[hybrid DFT (HSE06)] TiAl2O5 in Cmc2_1, orthorhombic, (110) surface, outermost layer 2 O, subsurface O, from the bulk band edges: electron affinity = 3.02 eV
[hybrid DFT (HSE06)] C10H12FeN6O2PdS4 in P-1, triclinic, (110) surface, outermost layer H, subsurface C, H, HN, C, half a plane of H, C, H, C, HN and C, from the bulk band edges: electron affinity = 3.34 eV
[hybrid DFT (HSE06)] Al2Sr3O6 in I4/mmm, tetragonal, (101) surface, outermost layer AlO, subsurface O, from the bulk band edges: electron affinity = 1.42 eV
[hybrid DFT (HSE06)] BaLaBi2S6 in P21/c, (010) surface, ending in BaS over BaS, from the bulk band edges: electron affinity = 3.02 eV
[r2SCAN+rVV10] Ba2GeP2 in P21/c, (010) surface, ending in Ge over 2 P, from the bulk band edges: electron affinity = 3.09 eV
[hybrid DFT (HSE06)] Lu2Ge2O7 in P4_12_12, tetragonal, (100) surface, outermost layer O, subsurface O, O and LuGeO, from the bulk band edges: electron affinity = 4.00 eV
[hybrid DFT (HSE06)] AlVMoO7 in Pnma, (010) surface, ending in half a plane of O over half a plane of O, AlVMoO3, 2 O, 2 O and AlVMoO3, from the bulk band edges: electron affinity = 5.78 eV
[hybrid DFT (HSE06)] Cs2KTbCl6 in Fm-3m, (110) surface, ending in 2 Cl over Cs2KTbCl2, from the bulk band edges (remark: 4f levels left out): electron affinity = 1.29 eV
[r2SCAN+rVV10] ZnCs2Cl4 in Pnma, orthorhombic, (010) surface, outermost layer half a plane of Cl, subsurface Cs2ZnCl2 and 2 Cl, from the bulk band edges: electron affinity = 1.92 eV
[hybrid DFT (HSE06)] LiAlSi in F-43m, (100) surface, ending in half a plane of LiAl over Si, from the bulk band edges: electron affinity = 3.20 eV
[DFT (r2SCAN)] OsSr2H6 in Fm-3m, cubic, (111) surface, outermost layer Sr, subsurface 3 H, from the bulk band edges: electron affinity = 0.57 eV
[hybrid DFT (HSE06)] 6H-ZnS in P63mc, (11-20) surface, ending in ZnS over ZnS, from the bulk band edges: electron affinity = 3.38 eV [experiment: ZnS (phase not stated): electron affinity 3.9 eV (300 K)]
[r2SCAN+rVV10] anorpiment (As2S3) in P-1, (010) surface, ending in S over S and As, from the bulk band edges: electron affinity = 4.06 eV
[DFT (r2SCAN)] wurtzite CuH, (10-10) surface, outermost layer CuH, subsurface CuH, from the bulk band edges: electron affinity = 3.83 eV
[DFT (r2SCAN)] orthorhombic SrSnO3 in Pnma, (100) surface, ending in O over SrSnO, from the bulk band edges: electron affinity = 4.21 eV
[DFT (r2SCAN)] orthorhombic MgGeN2 in Pna2_1, orthorhombic, (100) surface, outermost layer N, subsurface MgGeN, from the bulk band edges: electron affinity = 2.48 eV